crystal	space group	method	remark	CoNiTe4–MnNiTe4 mixing energy (P2/m endmembers as reference) [meV per atom]	ν (Hill average)	longitudinal sound speed in the polycrystalline material [km s⁻¹]	polycrystalline transverse sound velocity [km s⁻¹]	Debye temperature derived from elastic moduli [K]
Ni2CoMnTe8	#12	rVV10	not the ground state	6.750	0.329	3.087	1.560	178.8